Simulation summary

[rev-vdW-DF2] CH3NCCH2 adsorbed on the Al/Ni-terminated NiAl(110) surface: d_min(C–Al), adsorbate C to surface Al = 2.22 angstrom, d_min(C–Ni), adsorbate C to surface Ni = 1.93 angstrom, d_min(N–Al), adsorbate N to surface Al = 1.94 angstrom, d_min(N–Ni), adsorbate N to surface Ni = 2.11 angstrom, maximum C-H bond length within the adsorbate = 1.10 angstrom, d(C–C) in the adsorbate = 1.41 angstrom
[rev-vdW-DF2] CH2C(C)CH adsorbed on Al-terminated RuAl(100): d_min(C–Al), adsorbate C to surface Al = 1.89 angstrom, d_min(C–Ru), adsorbate C to surface Ru = 2.06 angstrom, largest C-C bond length inside the adsorbate = 1.46 angstrom, maximum C-H bond length within the adsorbate = 1.10 angstrom